According to r2SCAN+SOC, SnIn₇La₄Ca₂Sr₂ [#166] (far configuration) has a density of states within about 0.4 eV of the Fermi energy of 0.588 states/eV per atom.
According to r2SCAN+rVV10, substitutional Ni on the Cu site (Ni_Cu) (site 3 of 3) in Cu₂IrMg₃ [#164] (1/12 substitution) has a density of states within about 0.4 eV of the Fermi energy of 0.335 states/eV per atom.
At the GW (G₀W₀@PBEsol) level, cubic SnRb₂Br₆ shows a computed electronic band gap of 3.0 eV.
At the hybrid DFT (HSE06) level, substitutional F on the O site (F_O) (2-fold site) in Al₅N₃O₃ [#25] (1/12 substitution) shows a computed width of the largest electronic gap close to EF of 5.098 eV and a computed electronic gap between occupied and empty levels of 0.000 eV.
At the DFT (r2SCAN) level, a neutral interstitial Li atom (Liᵢ) in ZrGeSiN₄ [#24] (28 atoms per supercell, pure elements as reference) shows a formation energy of 2.0 eV.
At the BLYP level, In₂CuCa(010) [#63] (16.0 Å thin film) shows a density of states within about 0.2 eV of the Fermi energy of 0.352 states/eV per atom.
At the DFT (r2SCAN) level, orthorhombic FeB₄ shows a density of states within about 0.2 eV of the Fermi energy of 0.344 states/eV per atom.
According to DFT (PBEsol), substitutional Br on the F site (Br_F) (site 3 of 3) in AgMg₂F₅ [#63] (1/30 substitution) has a substitution energy of 2.8 eV.
At the DFT (r2SCAN) level, substitutional Mg on the Tl site (Mg_Tl) in TlGdSe₂ [#166] (1/7 substitution) shows a total magnetic moment per cell of 50 μB and a maximum local spin moment of 7.060 μB.
According to BLYP, ordered Sr₀.₅Ca₁.₅Zn(110) [#99] (7.9 Å thin film) (remark: doubtful: it includes the strain energy of another functional's geometry) has a surface energy γ of 0.5 J m-2.
At the DFT (LDA) level, a neutral Ga vacancy defect (Vac_Ga) (site 1 of 3) in Al₅Ga₃N₇As [#8] (32 atoms per supercell, pure elements as reference) (remark: doubtful: it includes the strain energy of another functional's geometry) shows a formation energy of 1.7 eV.
According to DFT (PBEsol), a neutral Ge-on-Ni antisite in Sr3Ni4Ge4 [I-43m] (33-atom cell, from the pure elements) has a formation energy of 0.8 eV.
According to DFT (PBEsol), Au₂SbTe(112̄0) [#166] (4.0 Å thin film) has an E_vac − EF of 4.7 eV.
At the DFT (LDA) level, ordered Si₀.₇₅Ge₀.₂₅S [#8] (remark: doubtful: it includes the strain energy of another functional's geometry) shows a mixing enthalpy with respect to Cmc21 SiS and Cmc21 GeS of 1.359 meV atom⁻¹.
According to DFT (LDA), Ga substituting for Si (site 4 of 6) in Si2CGe [Cm] (16.7% Ga) has a density of states within about 0.4 eV of the Fermi energy of 0.140 states/eV per atom.
At the SevenNet-0 (machine-learned potential) level, a neutral Al-on-Ga antisite defect (Al_Ga) (site 4 of 4) in Al₂Ga₄InAs₇ [#160] (42 atoms per supercell, pure elements as reference) shows a formation energy of -0.4 eV.
At the hybrid DFT (HSE06) level, the (010) surface of PbS2 [Pnnm] (10.5 Å film) shows a surface energy γ of 0.2 J m-2.
According to DFT (PBEsol), a (10-10) film of YRhZn (about 12 Å thick (on the ordered crystal's own axes), with Ir for the outermost Rh) has a density of states within about 0.2 eV of the Fermi energy of 0.393 states/eV per atom.
According to DFT (r2SCAN), a neutral native Se interstitial (Seᵢ) in K₂B₂Se₇ [#2] (44-atom host supercell) has a max. displacement of host atoms of 0.322 Å.
According to optB88-vdW, AlIn₄CuSe₈ [#111] has a formation enthalpy of -0.6 eV/atom.
At the hybrid DFT (HSE06) level, SrBaGe₃(001) [#63] (8.4 Å thin film) shows a computed electronic band gap of 0.0 eV.
According to DFT (PBEsol), Al₅Cu₃NiCo [#99] (remark: without LO-TO splitting) has a highest phonon wavenumber at q = 0 (without LO–TO splitting) of 381 cm-1.
At the PET-OMAD-S (machine-learned potential) level, substitutional Zr on the La site (Zr_La) in Pt₂YLa [#38] (1/6 substitution) shows a substitution energy of 0.4 eV.
According to DFT (PBEsol), InRh₈ [#139] has a second-order elastic constant C33 of 392.6 GPa, a second-order elastic constant C44 of 147.0 GPa, a ν_VRH of 0.294, a longitudinal sound velocity vl (polycrystalline) of 5.842 km s⁻¹, a polycrystalline transverse sound velocity of 3.153 km s⁻¹ and a Debye temperature from elastic constants of 433.3 K.